DFT results

- ThOHCl (R-3m), sheet, 1 layer: r2SCAN+D3(BJ) cleavage energy E_cl 0.2 J/m^2
- ordered Sc0.25In0.5Ga0.25N (C2/m), Al on the Ga site, 1 in every 6 substituted: HSE06 calculated maximum gap around the Fermi energy 2.065 eV, calculated highest occupied to lowest unoccupied eigenvalue gap 2.065 eV
- TiAlN2 (I-42d), neutral Al vacancy, 32-atom cell: r2SCAN mean outward displacement of first-shell atoms from the defect site 0.233 angstrom, maximum change in position of a host atom 0.238 angstrom
- SnZnPSb (Cc), (010) face, d_slab = 4.2 Å: PBEsol VBM depth below vacuum 4.9 eV
- Ni2CoV3 (P4/mmm), (110) face, d_slab = 8.9 Å: HSE06 calculated band gap E_g 0.0 eV
- eta2-CuAl, Pd on the Al site (next to 5 Al and 6 Cu), 1 in every 15 substituted: HSE06 density of states N(E) averaged over approximately E_F ± 0.4 eV 0.189 states/eV per atom
- Ni3Pt13 (Amm2), neutral Pt vacancy (site 6 of 7), 32-atom host supercell: HSE06 (remark: doubtful: the run may have ended in a false, metastable or unconverged electronic or spin state) density of states N(E) averaged over approximately E_F ± 0.4 eV 0.561 states/eV per atom, DOS spin polarization near E_F -19.78 %, net magnetic moment of the simulation cell (spin only) 16.6 μ_B, largest local spin magnetic moment μ_spin 1.457 μ_B
- AuMg2Sr (Cmcm), (110) face, d_slab = 12.3 Å: BEEF-vdW density of states N(E) averaged over approximately E_F ± 0.2 eV 0.728 states/eV per atom
- AlRuTi6C4 (P-6m2), neutral Ru antisite on the Ti site (site 1 of 3), 48-atom host supercell: HSE12s density of states N(E) averaged over approximately E_F ± 0.4 eV 0.323 states/eV per atom
- CuSr2 (I4/mcm), (101) face, d_slab = 5.1 Å: r2SCAN density of states N(E) averaged over approximately E_F ± 0.2 eV 0.849 states/eV per atom
- ordered Sr0.5Ca1.5Zn (P4mm), neutral Ca vacancy (13-fold site), vs. pure elements, 24 atoms/cell: rev-vdW-DF2 (remark: doubtful: it includes the strain energy of another functional's geometry) energy of formation 1.7 eV
- GaY3Se2 (Immm), (010) face, d_slab = 11.5 Å: r2SCAN E_surf 0.7 J/m^2